Calculated properties

Task: estimate the r2SCAN+rVV10 result for Fm-3m Ir(100) on Pm-3m ZrIr3(100), fit 2.
Answer: work of separation (WoS) 7.11 J/m^2, shortest nearest-neighbor distance across the interface 2.80 Å and V_CPD 0.916 eV

Task: estimate the r2SCAN+rVV10 result for LaRh(010) (Cmcm)/Cu(100) (Fm-3m), lattice match 3.
Answer: work of separation (WoS) 2.18 J/m^2, shortest nearest-neighbor distance across the interface 2.63 Å and V_CPD -1.72 eV

Q: What does r2SCAN+rVV10 give for P-4m2 Si3Ge(112) [diamond structure (110)] on Pm-3m KMgF3(110), fit 2?
A: The work of separation (WoS) is 0.937 J/m^2, the shortest nearest-neighbor distance across the interface is 1.81 Å and the interface dipole (ID) is 1.93 eV.

Task: estimate the r2SCAN+rVV10 result for LaCrO3(100) (Pnma)/SrCN2(01-12) (R-3m).
Answer: work of separation (WoS) 1.26 J/m^2, shortest nearest-neighbor distance across the interface 2.38 Å and interface dipole (ID) 0.967 eV

Task: estimate the r2SCAN+rVV10 result for C2/c Y2GeO5(20-1) on C2/c Nb2O5(001).
Answer: work of separation (WoS) 1.68 J/m^2, shortest nearest-neighbor distance across the interface 1.95 Å and interface dipole (ID) -1.07 eV

Q: What does r2SCAN+rVV10 give for GaN(110) (F-43m)/BeO(11-20) (P6_3mc)?
A: The work of separation (WoS) is 0.748 J/m^2, the shortest nearest-neighbor distance across the interface is 1.61 Å and the interface dipole (ID) is 0.0194 eV.

Q: What does r2SCAN+rVV10 give for Pm-3m SrTiO3(110) on I-42d CuGaS2(101)?
A: The work of separation (WoS) is 0.562 J/m^2, the shortest nearest-neighbor distance across the interface is 1.86 Å and the interface dipole (ID) is -0.793 eV.

Q: What does r2SCAN+rVV10 give for Cu(100) (Fm-3m)/Al(100) (Fm-3m)?
A: The work of separation (WoS) is 3.21 J/m^2, the shortest nearest-neighbor distance across the interface is 2.41 Å and the V_CPD is 0.275 eV.